{"compound": "MnSb3", "space_group": "Im-3, No. 204", "method": "DFT-r2SCAN", "density [g/cm³]": 6.26, "energy above competing phases [meV/atom]": 55, "cohesive energy [eV/atom]": 2.78, "states at Fermi level [per eV per atom]": 0.36}
{"compound": "NbFe2", "space_group": "Fd-3m", "method": "r²SCAN+rVV10", "density [g/cm³]": 8.38, "energy above competing phases [meV/atom]": 6, "cohesive energy [eV/atom]": 5.56, "states at Fermi level [per eV per atom]": 1.07}
{"compound": "NaSr11Ti8V4N24", "space_group": "P4mm", "method": "DFT-PBEsol", "density [g/cm³]": 4.76, "energy above competing phases [meV/atom]": 55, "states at Fermi level [per eV per atom]": 0.16}
{"compound": "CrC", "space_group": "Fm-3m", "system": "no spin", "method": "DFT-r2SCAN", "density [g/cm³]": 6.40, "cohesive energy [eV/atom]": 5.27, "states at Fermi level [per eV per atom]": 1.005}
{"compound": "ordered Ba0.5Ca0.5SnSb2", "space_group": "P2_1/m, No. 11", "method": "DFT-r2SCAN", "density [g/cm³]": 5.53, "energy above competing phases [meV/atom]": 50, "cohesive energy [eV/atom]": 3.18, "states at Fermi level [per eV per atom]": 0.04}
{"compound": "LaCr2As3", "space_group": "P6_3/mmc, No. 194", "method": "r²SCAN+rVV10", "density [g/cm³]": 6.43, "cohesive energy [eV/atom]": 4.29, "states at Fermi level [per eV per atom]": 0.121}
{"compound": "TiCu3P2", "space_group": "C2/m, No. 12", "method": "r²SCAN+rVV10", "density [g/cm³]": 6.24, "energy above competing phases [meV/atom]": 36, "cohesive energy [eV/atom]": 4.54, "states at Fermi level [per eV per atom]": 0.27}
{"compound": "LiSm2YTe5", "space_group": "C2/m", "method": "DFT-r2SCAN", "density [g/cm³]": 5.69, "energy above competing phases [meV/atom]": 0}
{"compound": "BiScIrO6", "space_group": "P321, No. 150", "method": "r²SCAN+rVV10", "density [g/cm³]": 7.86, "energy above competing phases [meV/atom]": 76, "cohesive energy [eV/atom]": 5.24}
{"compound": "Ga5As4P", "space_group": "P-4m2", "method": "r²SCAN+rVV10", "density [g/cm³]": 5.13, "energy above competing phases [meV/atom]": 4, "cohesive energy [eV/atom]": 3.55}
{"compound": "Cs2K2LiInSn3", "space_group": "P1, No. 1", "method": "DFT-r2SCAN", "density [g/cm³]": 3.59, "energy above competing phases [meV/atom]": 35, "cohesive energy [eV/atom]": 2.19}
{"compound": "SrGe2VO6", "space_group": "C2, No. 5", "method": "r²SCAN+U", "density [g/cm³]": 4.75, "energy above competing phases [meV/atom]": 227}
{"compound": "YCoGaTe5", "space_group": "P1", "method": "r²SCAN+rVV10", "density [g/cm³]": 6.00, "energy above competing phases [meV/atom]": 46, "cohesive energy [eV/atom]": 3.78, "states at Fermi level [per eV per atom]": 0.22}
{"compound": "InZr2TiN5", "space_group": "Cmcm, No. 63", "method": "DFT-r2SCAN", "density [g/cm³]": 6.42, "energy above competing phases [meV/atom]": 125, "cohesive energy [eV/atom]": 5.99}
{"compound": "BaCuGaP2", "space_group": "P2_1/c, No. 14", "method": "DFT-r2SCAN", "density [g/cm³]": 5.40, "energy above competing phases [meV/atom]": -3, "cohesive energy [eV/atom]": 3.86}
{"compound": "Cr2GaGe", "space_group": "I4/mmm, No. 139", "method": "DFT-r2SCAN", "density [g/cm³]": 6.92, "energy above competing phases [meV/atom]": 104, "cohesive energy [eV/atom]": 3.40, "states at Fermi level [per eV per atom]": 0.62}